Calculated properties

| formula | space group | system | theory | result | experiment |
|---|---|---|---|---|---|
| rhombohedral TaKI<sub>3</sub>Cl<sub>3</sub> | R3m, #160 | - | r²SCAN+rVV10 | mass per unit volume 3.77 g/cc; decomposition energy (negative if stable) 68 meV atom⁻¹; cohesive energy (E<sub>coh</sub>) 3.47 eV per atom | - |
| monoclinic SnCu<sub>2</sub>S<sub>3</sub> | - | - | DFT-PBE | mass per unit volume 4.60 g/cc; decomposition energy (negative if stable) 18 meV atom⁻¹; cohesive energy (E<sub>coh</sub>) 3.57 eV per atom; DOS at the Fermi level 0.025 per eV per atom | density = 4.708 g/cm³ (monoclinic, X-ray density) |
| Li₄Mg₃Sm | Cmcm, orthorhombic | - | DFT-r2SCAN | mass per unit volume 2.27 g/cc; decomposition energy (negative if stable) 70 meV atom⁻¹; DOS at the Fermi level 0.59 per eV per atom | - |
| Sr2CoWO6 | P21/c | - | r²SCANh | mass per unit volume 6.91 g/cc | - |
| tetragonal barium iron hydride (BaFeH<sub>8</sub>) | I-4m2, #119 | no spin | DFT-r2SCAN | mass per unit volume 3.60 g/cc; cohesive energy (E<sub>coh</sub>) 2.77 eV per atom | - |
| orthorhombic cesium lithium hafnium telluride (Cs<sub>2</sub>Li<sub>2</sub>HfTe<sub>4</sub>) | C222, #21 | - | DFT-r2SCAN | mass per unit volume 4.63 g/cc; decomposition energy (negative if stable) -16 meV atom⁻¹; cohesive energy (E<sub>coh</sub>) 3.46 eV per atom | - |
| NbV6Ge4As2 | P6/mmm | - | DFT-r2SCAN | mass per unit volume 7.23 g/cc; decomposition energy (negative if stable) 46 meV atom⁻¹; cohesive energy (E<sub>coh</sub>) 4.73 eV per atom; DOS at the Fermi level 0.70 per eV per atom | - |
| CrWF6 | R3 | - | r²SCAN+U | mass per unit volume 5.16 g/cc; decomposition energy (negative if stable) 104 meV atom⁻¹ | - |